First-principles data

F at an interstitial site in amorphous In-Zn oxide (In:Zn = 1:2 at. ratio) (fluoride site in the -1 state, F bound to 3 Zn (1.98, 2.10, 2.24 Å), E_F at the CB edge, vs. ½F2) was studied in HISS (remark: a learned potential made the glass; not checked against measurements; one site in one model; includes a lasting rearrangement of the glass), where its formation energy of the defect in the -1 charge state equals -3.34 eV.
CH2CC on Al/Sc-terminated Al3Sc(111) was studied in optB88-vdW//rev-vdW-DF2 (remark: the same calculation in rev-vdW-DF2 missed its lab check), where its ΔE_form (ref. CH4(g) and H2(g)) equals 4.03 eV.
the O-site N dopant in a-InGaZnO4 (270 K/ps quench) (O site originally coordinated by three Zn (1.89, 1.95, 2.10 Å) and one In (2.17 Å), E_F at the CBM, referenced to ½N2 and ½O2) was studied in DD-PBE0 (remark: a learned potential made the glass; not checked against measurements, and a related check on crystals missed; a single hole may be bound too weakly; one site in one model), where its formation energy of the defect in the 0 charge state equals 4.59 eV.
Within HISS, an O vacancy near the interface of orthorhombic Hf0.5Zr0.5O2(100) on amorphous SiO2 (1.8 Å into the orthorhombic Hf0.5Zr0.5O2 from interface 2, at a site bonded to 1 Hf + 2 Zr, Fermi level at the VBM of orthorhombic Hf0.5Zr0.5O2, against O2 molecules) (remark: one site in one model; not checked against measurements) is found to have a formation energy, charge state +1 of 2.11 eV, a formation energy, charge state 0 of 6.79 eV, a formation energy, charge state -1 of 12.58 eV and a formation energy, charge state -2 of 18.31 eV.
CCHCHCCHCC(ads) on Mo(110) was studied in optB88-vdW//rev-vdW-DF2 (remark: the same calculation in rev-vdW-DF2 missed its lab check), where its ΔE_form (ref. CH4(g) and H2(g)) equals 5.88 eV.
Ir(CH2CHCH2)2(CH2CCH2) adspecies on the Si-terminated (011) surface of IrSi (cell axes b < a < c) was studied in r2SCAN+rVV10//rev-vdW-DF2 (remark: the same calculation in rev-vdW-DF2 missed its lab check), where its E_f [reference phases: Ir(s), CH4(g), H2(g)] equals 8.03 eV.
an interstitial N2 molecule in 2:3:1 amorphous In-Ga-Zn oxide (ratio In:Ga:Zn) (average over void-adjacent sites, E_F = E_C, referenced to gas-phase N2) was studied in DD-PBE0 (remark: a learned potential made the glass; not checked against measurements; without dispersion), where its formation energy of the defect in the 0 charge state equals 1.28 eV.
AlI4 adsorbed on an aluminum-terminated γ-TiAl(110) slab was studied in rev-vdW-DF2 (remark: this method missed its lab check), where its E_f [reference phases: Al(s), HI(g), H2(g)] equals -5.92 eV.
Within r2SCAN+rVV10//rev-vdW-DF2, CH3C(C)C adsorbed on Ru(0001) (remark: the same calculation in rev-vdW-DF2 missed its lab check) is found to have a ΔE_form (ref. CH4(g) and H2(g)) of 3.98 eV.
Within r2SCAN+rVV10//rev-vdW-DF2, Al(CH3)2ClI adsorbed on Al-terminated θ-CuAl2(001) (remark: the same calculation in rev-vdW-DF2 missed its lab check) is found to have a formation energy w.r.t. Al(s) + CH4(g) + HCl(g) + HI(g) + H2(g) of -2.82 eV.
Within r2SCAN, interstitial hydrogen near the interfaces of a HfO2/SiO2 bilayer dielectric on Si(001) (1.6 Å into the amorphous SiO2 from interface 1, the upper (001) face of Si against SiO2, bonded to 1 Si at charge +1, bonded to 1 Si at charge -1, Fermi level at the VBM of Si, against H2 molecules) (remark: one site in one model; probably a metastable form; not converged with the cell's size; not checked against measurements) is found to have a formation energy, charge state +1 of 0.87 eV.
Ni(Me-amd) adsorbed on Al/Ni-terminated NiAl(110) precovered with 12.8 Al per nm² (0.94 nm² cell, Me-amd: N,N'-dimethylacetamidinate) was studied in RPBE//rev-vdW-DF2 (remark: the same calculation in rev-vdW-DF2 missed its lab check on clean surfaces), where its formation energy (reference phases: Ni(s), CH4(g), NH3(g), H2(g)) equals 3.58 eV and its E_ads − E_ads(clean surface), positive if weaker equals -1.97 eV.
Ti(N(CH3)2) adsorbed at the (110) face of Al3Ti with Al termination was studied in optB88-vdW//rev-vdW-DF2 (remark: the same calculation in rev-vdW-DF2 missed its lab check; the program warned about an electronic state), where its formation energy (reference phases: Ti(s), CH4(g), NH3(g), H2(g)) equals 1.05 eV.
Ni(CH2CHCH2)(CH2CCH2) on δ-Ni2Si(100), Ni-terminated, in the b < a < c axis setting was studied in optB88-vdW//rev-vdW-DF2 (remark: the same calculation in rev-vdW-DF2 missed its lab check), where its E_f [reference phases: Ni(s), CH4(g), H2(g)] equals 4.96 eV.
CH3C(O)CHC(O)O(ads) on Cu(111) was studied in optB88-vdW//rev-vdW-DF2 (remark: the same calculation in rev-vdW-DF2 missed its lab check), where its energy of formation from CH4(g), H2O(g) and H2(g) equals 4.90 eV.
Within RPBE//rev-vdW-DF2, SiHCl2 adsorbed on Rh(211) (remark: the same calculation in rev-vdW-DF2 missed its lab check; some starts fell apart, so it may be short-lived) is found to have an energy of formation from HCl(g), SiH4(g) and H2(g) of -2.58 eV.
MoONCl2 adsorbed on Mo/N-terminated β-Mo2N(001) was studied in RPBE//rev-vdW-DF2 (remark: the same calculation in rev-vdW-DF2 missed its lab check), where its formation energy w.r.t. Mo(s) + HCl(g) + NH3(g) + H2O(g) + H2(g) equals -3.06 eV.
SiF3 adsorbed on Si-terminated hexagonal MoSi2(10-11) was studied in rev-vdW-DF2 (remark: this method missed its lab check), where its energy of formation from HF(g), SiH4(g) and H2(g) equals -4.43 eV.
interstitial O in amorphous In-Ga-Zn oxide (In:Ga:Zn = 5:1:6) (at a site where it rests at charge 0 as a peroxide ion, with O bonded to In at 2.17 Å, Zn at 2.21 Å, In at 2.55 Å, and O bonded to In at 2.13 Å, In at 2.38 Å, In at 2.41 Å, Fermi level at the conduction band minimum, against ½O2) was studied in DD-PBE0 (remark: a learned potential made the glass; not checked against measurements, and a related check on crystals missed; a single hole may be bound too weakly; one site in one model), where its formation energy of the defect in the -1 charge state equals 0.10 eV.
Within HSE06, interstitial O in amorphous In-Ga-Zn oxide (In:Ga:Zn = 2:1:3) (at a site where it rests at charge 0 as a peroxide ion, with O bonded to Zn at 1.95 Å, Zn at 2.13 Å, In at 2.24 Å, and O bonded to Zn at 2.02 Å, Ga at 2.16 Å, Zn at 2.47 Å, Fermi level at the conduction band minimum, against ½O2) (remark: a learned potential made the glass; not checked against measurements, and a related check on crystals missed; a single hole may be bound too weakly; one site in one model; a lower form of another sort isn't counted) is found to have a formation energy of the defect in the -1 charge state of 0.91 eV.
NH2 adspecies on the Si-terminated (011) surface of PtSi (cell axes b < a < c) was studied in optB88-vdW//rev-vdW-DF2 (remark: the same calculation in rev-vdW-DF2 missed its lab check), where its ΔE_form (ref. NH3(g) and H2(g)) equals -1.18 eV.
a single N-for-O substitution in amorphous-phase In2O3 (n-type limit (E_F at the CBM), ½N2 and ½O2 reservoirs, O site with pre-defect bonds to In of 2.17, 2.18, 2.29 and 2.37 Å) was studied in r2SCAN (remark: a learned potential made the glass; not checked against measurements, and a related check on crystals missed; one site in one model; in a larger cell the conduction band may take its electrons), where its formation energy of the defect in the -1 charge state equals 4.99 eV.
surface-bound CHCHCHCCH on silicon-terminated NbSi2(10-12) was studied in rev-vdW-DF2 (remark: this method missed its lab check), where its ΔE_form (ref. CH4(g) and H2(g)) equals 4.78 eV.
Within DD-PBE0, one F atom replacing one O atom in amorphous In-Zn oxide (In:Zn atomic ratio 1:5) (O site originally coordinated by three Zn (2.02, 2.04, 2.05 Å) and one In (2.30 Å), E_F at the CBM, referenced to ½F2 and ½O2) (remark: a learned potential made the glass; not checked against measurements; one site in one model; the ion has left its site, so it's more like an interstitial near a neutral vacancy) is found to have a formation energy of the defect in the -1 charge state of 0.10 eV.